Calculations on Ta2O3Br3 (space group Pmmm) (gap: G0W0, wavelength: 589, thickness: 500) with DFT (r2SCAN) yield a theoretical Kane energy at the minimum direct band gap of 0.01 eV.
With r2SCAN+rVV10, we obtain for orthorhombic Cs₆Cd₆Te₁₁ (space group Pmc2₁, No. 26) (gap: HSE06, wavelength: 589, thickness: 500) a theoretical Kane energy at the minimum direct band gap of 0.00 eV.
With DFT (r2SCAN), we obtain for hexagonal SrIn₂P₂ (space group P6₃/mmc, No. 194) a theoretical Kane energy at the minimum direct band gap of 3.18 eV.
Calculations on Mn5TiO12 (space group Cmmm) (gap: HSE06, wavelength: 193, thickness: 500) with DFT (r2SCAN) yield a theoretical Kane energy at the minimum direct band gap of 0.00 eV.
With DFT (r2SCAN), we obtain for monoclinic KHI₂ (space group P2₁/c, No. 14) (gap: HSE06, wavelength: 589, thickness: 500) a theoretical Kane energy at the minimum direct band gap of 4.03 eV.
Calculations on Cu2GeSiHI3 (space group P3m1) with DFT (r2SCAN) yield a theoretical Kane energy at the minimum direct band gap of 1.19 eV.
With r2SCAN+rVV10, we obtain for triclinic HgIn₂Te₃Se (space group P1, No. 1) a theoretical Kane energy at the minimum direct band gap of 6.65 eV and a theoretical absorption onset offset E_onset − Eg of 0.10 eV.
With DFT (r2SCAN), we obtain for orthorhombic InGa₂N₃ (space group Cmc2₁, No. 36) a theoretical Kane energy at the minimum direct band gap of 6.32 eV and a theoretical absorption onset offset E_onset − Eg of 0.04 eV.
Calculations on trigonal Hg₂TaNbO₆ (space group P3, No. 143) with DFT (r2SCAN) yield a theoretical Kane energy at the minimum direct band gap of 3.59 eV.
Calculations on orthorhombic CaCuO₂ (space group Cmmm, No. 65) with r2SCAN+U yield a theoretical Kane energy at the minimum direct band gap of 0.00 eV, a theoretical absorption onset offset E_onset − Eg of 0.49 eV, a birefringence (λ = 589 nm) of 2.908 and a refractive index at a wavelength of 589 nm of 3.53.
Calculations on orthorhombic SmCuO₃ (space group Pnma, No. 62) with r2SCAN+U (remark: 4f levels left out) yield a theoretical Kane energy at the minimum direct band gap of 0.00 eV, a theoretical absorption onset offset E_onset − Eg of 0.30 eV, a birefringence (λ = 589 nm) of 1.014 and a refractive index at a wavelength of 589 nm of 2.68.
Calculations on hexagonal W₇Te₆S₈ (space group P-6, No. 174) with DFT (r2SCAN) yield a theoretical Kane energy at the minimum direct band gap of 0.50 eV.
With r2SCAN+U, we obtain for monoclinic Ca₂CrRuO₆ (space group P2₁/c, No. 14) a theoretical Kane energy at the minimum direct band gap of 0.00 eV, a theoretical absorption onset offset E_onset − Eg of 0.18 eV, a birefringence (λ = 589 nm) of 0.027 and a refractive index at a wavelength of 589 nm of 2.12.
Calculations on RbKTe2 (space group Pbam) with r2SCAN+rVV10 yield a theoretical Kane energy at the minimum direct band gap of 0.00 eV.
Calculations on rhombohedral AlCr₃RhO₁₂ (space group R-3, No. 148) with r2SCAN+U yield a theoretical Kane energy at the minimum direct band gap of 0.02 eV, a theoretical absorption onset offset E_onset − Eg of 0.06 eV, a birefringence (λ = 589 nm) of 0.186 and a refractive index at a wavelength of 589 nm of 3.21.
Calculations on rhombohedral PbZrO₃ (space group R3c, No. 161) (gap: G0W0, wavelength: 589, thickness: 500) with r2SCAN+rVV10 yield a theoretical Kane energy at the minimum direct band gap of 3.34 eV.
Calculations on orthorhombic NdAsSe (space group Amm2, No. 38) (gap: HSE06, wavelength: 589, thickness: 500) with r2SCAN+rVV10 (remark: 4f levels left out) yield a theoretical Kane energy at the minimum direct band gap of 0.19 eV.
Calculations on rhombohedral Ca₂FeOsO₆ (space group R32, No. 155) with r2SCAN+U yield a theoretical Kane energy at the minimum direct band gap of 0.03 eV, a theoretical absorption onset offset E_onset − Eg of 0.05 eV, a birefringence (λ = 589 nm) of 0.452 and a refractive index at a wavelength of 589 nm of 2.34.
With r2SCAN+rVV10, we obtain for monoclinic In₈Te₁₂S₃ (space group C2/c, No. 15) a theoretical Kane energy at the minimum direct band gap of 3.26 eV.
With DFT (r2SCAN), we obtain for monoclinic YSiHBrF₃ (space group P2/m, No. 10) a theoretical Kane energy at the minimum direct band gap of 5.19 eV.
Calculations on tetragonal Cr₂O₄F (space group P4/n, No. 85) (gap: HSE06, wavelength: 193, thickness: 500) with DFT (r2SCAN) yield a theoretical Kane energy at the minimum direct band gap of 0.07 eV.
With DFT (r2SCAN), we obtain for triclinic Cs₁₁BaYZr₅As₁₂ (space group P1, No. 1) a theoretical Kane energy at the minimum direct band gap of 0.02 eV.
With DFT (r2SCAN), we obtain for witherite (BaCO₃) (space group Pnma, No. 62) (gap: HSE06, wavelength: 589, thickness: 500) a theoretical Kane energy at the minimum direct band gap of 0.00 eV.
Calculations on monoclinic CrVO₄ (space group Cc, No. 9) with r2SCAN+U yield a theoretical Kane energy at the minimum direct band gap of 0.05 eV, a theoretical absorption onset offset E_onset − Eg of 0.23 eV, a birefringence (λ = 589 nm) of 0.537 and a refractive index at a wavelength of 589 nm of 2.93.
With r2SCAN+rVV10, we obtain for tetragonal BaIn₄Te₇ (space group P4/mbm, No. 127) a theoretical Kane energy at the minimum direct band gap of 0.00 eV.
With DFT (r2SCAN), we obtain for monoclinic LaBiO₄ (space group C2/c, No. 15) a theoretical Kane energy at the minimum direct band gap of 0.25 eV.
Calculations on tetragonal MgSiTe₅ (space group I-4, No. 82) with r2SCAN+rVV10 yield a theoretical Kane energy at the minimum direct band gap of 0.69 eV.
Calculations on tetragonal BiScO₄ (space group I-4m2, No. 119) with DFT (r2SCAN) yield a theoretical Kane energy at the minimum direct band gap of 0.25 eV.
With DFT (r2SCAN), we obtain for Zn3SnGeTe5 (space group R3m) a theoretical Kane energy at the minimum direct band gap of 0.46 eV.
Calculations on Pb4La2O7 (space group P-1) with DFT (r2SCAN) yield a theoretical Kane energy at the minimum direct band gap of 0.04 eV.
With DFT (r2SCAN), we obtain for tetragonal CdZnSi₂As₄ (space group I-4, No. 82) a theoretical Kane energy at the minimum direct band gap of 4.45 eV.
With DFT (r2SCAN), we obtain for triclinic Mn₃NbO₈ (space group P1, No. 1) (gap: HSE06, wavelength: 163, thickness: 500) a theoretical Kane energy at the minimum direct band gap of 0.08 eV.